DD-PBE0 gives BiCdI<sub>6</sub>Rb (P312) a computed bandgap energy of 4.25 eV.
GGA-PBEsol predicts that CCaFLiO<sub>3</sub> (P-6m2) has a ΔE<sub>f</sub> of -2.37 eV per atom.
GGA-PBEsol gives Br<sub>2</sub>Cl<sub>2</sub>CsOV (C2) (remark: doubtful) an effective mass of electrons of 3.48 m0.
DFT-LDA predicts that MgSr<sub>5</sub> (P-62m) (remark: doubtful: the average over energy may be far from the value at the Fermi level itself, and can even change the other way) has a near-Fermi-level density of states (DOS, window half-width ≈ 0.2 eV) of 1.067 states/eV per atom.
r2SCAN meta-GGA predicts that RbKCd2Sb2 (P-3m1) has a density of 4.559 g/cc, a mean nearest-neighbor separation of 3.144 Å, an a of 4.841 Å, a lattice constant c of 10.64 Å and a mean bond length between the Sb site and its 3 nearest neighbours of 2.796 Å.
r²SCAN+SOC predicts that PtW<sub>4</sub> (R-3m) (on the lattice of V4Pt) has a near-Fermi-level density of states (DOS, window half-width ≈ 0.2 eV) of 0.714 states/eV per atom.
r2SCAN meta-GGA predicts that Ag<sub>2</sub>AlGaO<sub>4</sub> (P-3m1) has an a of 2.935 Å, a lattice constant c of 12.35 Å, a density of 6.787 g/cc and a mean nearest-neighbor separation of 1.995 Å.
GGA-PBEsol gives Ga<sub>2</sub>In<sub>2</sub>N<sub>5</sub>Y (Imm2) (remark: doubtful) a static ε<sub>r</sub> of 13.4.
GGA-PBEsol gives silver metasilicate (P2<sub>1</sub>/c) an orientationally averaged effective hole mass (harmonic average) of 1.687 m0, a G<sub>H</sub> of 20.19 GPa, a Hill-averaged Young's modulus of 55.19 GPa, a ν<sub>H</sub> of 0.367 and a longitudinal wave speed c<sub>L</sub> in a polycrystal of 4.012 km/s.
r²SCAN+SOC predicts that Pd<sub>7</sub>Sn (Fm-3m) has a ΔE<sub>f</sub> of -0.27 eV per atom.
GGA-PBEsol gives As<sub>3</sub>SbSc<sub>6</sub>Se<sub>2</sub> (C2) a volume of 20.5 Å³ per atom.
PBEsol+D3(BJ) predicts that NaAl2S3I (Cm) (-1.5% biaxial strain in the (001) plane) has a computed bandgap energy of 2.32 eV.
HSE06 hybrid DFT gives AtBa<sub>2</sub>CsO<sub>6</sub> (R-3) (on the lattice of RbBa2O6At) a computed bandgap energy of 3.28 eV.
HISS+SOC gives BaO<sub>10</sub>Si<sub>2</sub>Sr<sub>5</sub> (Fmm2) (-1.2% biaxial strain in the (001) plane) a computed bandgap energy of 6.10 eV.
r2SCAN meta-GGA gives Ba<sub>3</sub>NbO<sub>9</sub>SrTa (P3m1) an average electronic part of the relative permittivity of 4.162, a directionally averaged long-wavelength refractive index of 2.040 and a birefringence (n<sub>e</sub> − n<sub>o</sub>) of -0.068.
r²SCAN+D4 gives BaO<sub>8</sub>P<sub>2</sub>Si (C2/m) a lowest zone-centre optic mode frequency (negative when imaginary) of 90.40 cm⁻¹, an average electronic part of the relative permittivity of 2.738 and a directionally averaged long-wavelength refractive index of 1.655.